Computed values

MnSbS2Br (C2/m), (010) surface plane, t_film = 3.8 Å; GGA-PBE; largest spin moment on one atom 4.617 μB
ScAu3 intermetallic (P63/mmc), neutral Sc monovacancy (VSc), cell size N_atoms = 24; GGA-PBE; mean outward shift of the defect site's first shell of neighbours -0.021 Å; largest shift of a host atom 0.054 Å
AlInN2 (R3m); GGA-PBE; mean electron mass 0.14 m_e
titanium tin sulfide TiSnS4 (Imma), (110) surface plane, t_film = 12.5 Å; GGA-PBE; ionization energy 5.96 eV
AlBN2 (P3m1), (11-20) surface plane, t_film = 4.3 Å; PBE0@PBE; theoretical smallest direct gap 3.951 eV
calcite-type zinc carbonate; GGA-PBEsol; hole mass (harmonic mean over directions) 1.660 m_e
1T-palladium ditelluride, Mo-for-Pd substitution (MoPd), -1% equibiaxial strain parallel to (0001), Mo doping level 25%; r2SCAN+rVV10; density of states within about 0.4 eV of the Fermi level 0.546 states/eV per atom
VSSe (P63mc), free-standing 2D crystal, number of layers: 3; MS2 (remark: doubtful); work function 5.54 eV
PtPdSi (I-4m2), neutral Si-on-Pd antisite, 24-atom cell, from the pure elements; MACE-MPA-0 (machine-learned potential) (remark: doubtful); defect formation energy 1.79 eV
rock salt scandium phosphide, (001) surface plane, t_film = 10.5 Å; PW91; density of states within about 0.2 eV of the Fermi level 0.126 states/eV per atom
ordered Hg0.5Zn0.5S (R3m), (11-20) surface plane, t_film = 7.9 Å; LAK (remark: doubtful: it includes the strain energy of another functional's geometry); surface energy 0.31 J/m2
zirconium niobium carbide ZrNbC2 (R-3m), (10-10) surface plane, t_film = 4.6 Å; GGA-PBEsol; surface energy 3.98 J/m2
hafnium germanate (Cmmm), (100) surface plane, t_film = 12.9 Å; SCAN (remark: doubtful: it includes the strain energy of another functional's geometry); surface energy 1.10 J/m2
Hf2GeSiO8 (I-4); GGA-PBEsol; shear modulus (Hill average) 103.7 GPa; Young's modulus (Hill average) 272.8 GPa; elastic constant C11 442.6 GPa; elastic constant C12 196.3 GPa; elastic constant C13 150.3 GPa; elastic constant C33 356.3 GPa
TaRuCo2 intermetallic (P4/mmm), Pd-for-Ru substitution (PdRu), doped with 25% palladium; r2SCAN meta-GGA; density of states within about 0.4 eV of the Fermi level 0.957 states/eV per atom
ordered TiSi0.5Ge0.5, slab cut parallel to the (010) plane, ~7 Å thick, indexed on the ordered crystal's axes, outermost Ge replaced by Pb; r2SCAN meta-GGA; work function 4.17 eV